tungsten vanadium silicide WV2Si6 in C222, No. 21; r2SCAN meta-GGA; compression modulus: 204 GPa
InYSSe in R3m, No. 160; PET-OMat-S (machine-learned potential); min. optical phonon freq. at Γ (imag. as negative): 46.17 1/cm
intermetallic LiCu2Ni in P4/mmm, No. 123; PET-OMat-S (machine-learned potential); maximum phonon frequency at Γ (simulation cell): 435.6 1/cm; excess enthalpy over a mechanical mixture of Pm-3m LiCu3 and Pm-3m LiNi3: -7.740 meV per atom
RbCsTeF6 in P3, No. 143, (0001)-plane biaxial strain: -0.5%; DD-RSH-CAM; calculated band gap Eg: 9.0 eV
ZrV3B8 in P6/mmm; DFT (PBEsol); N(E) within ~0.4 eV of EF: 0.344 states/eV per atom; isotropic shear modulus μ (Hill approximation): 250.1 GPa; Hill-averaged Young's modulus: 580.1 GPa; elastic stiffness coefficient c11: 663.8 GPa; elastic stiffness coefficient c12: 101.4 GPa; elastic stiffness coefficient c13: 138.0 GPa
cadmium tin zinc telluride CdSnZn2Te4 in I-4, No. 82, uniaxially strained by -0.75% along [001]; vdW-DF2; strain-induced change in total energy: 0.120 meV per atom; σ (uniaxial, tension positive): -0.112 GPa
zinc gallium germanide Zn4GaGe in Pmmm, No. 47; SG4; N(E) within ~0.2 eV of EF: 0.307 states/eV per atom
ordered NiTe0.25S0.75 in Pm, No. 6, under uniaxial strain of +1.5% in the [100] direction, other dimensions fixed; HSE06 hybrid DFT; calculated band gap Eg: 0.0 eV
Zn6SSe2Te3 in Pm, No. 6; r2SCAN meta-GGA; relative permittivity εr (electronic contribution, averaged over directions): 7.083; mean long-wavelength refractive index: 2.661
niobium cobalt phosphide NbCoP in P-62m, No. 189; DFT-LDA; N(E) within ~0.2 eV of EF: 0.776 states/eV per atom
ZnCuAgSiTe2Se2 in P1, No. 1; DFT (PBEsol); V/N: 25 Å^3/atom
calcium tin tungsten oxide CaSnWO6 in P312, No. 149; r2SCAN+D3(BJ)-ATM; min. optical phonon freq. at Γ (imag. as negative): 64.76 1/cm; relative permittivity εr (electronic contribution, averaged over directions): 4.088; mean long-wavelength refractive index: 2.022; birefringence (ne − no): -0.314
intermetallic SrPdIn in C2/m, No. 12; vdW-DF-cx; heat of formation: -0.7 eV/atom
scandium indium aluminum nitride Sc2In3AlN6 in C2/m, No. 12; mBEEF (remark: doubtful: it includes the strain energy of another functional's geometry); heat of formation: -0.7 eV/atom
intermetallic Zr2W3Al in R-3m, No. 166; DFT (PBEsol); bulk resistivity × MFP, basal plane: 8.644 10⁻¹⁶ Ω m²; Poisson's ratio (Hill): 0.324; isotropic aggregate VP: 4.981 km/s; S-wave velocity of the polycrystalline material: 2.539 km/s; elastic Debye temperature θD: 324.7 K
intermetallic MgPt2Al in P4/mmm, No. 123; HSE06 hybrid DFT; min. optical phonon freq. at Γ (imag. as negative): 75.54 1/cm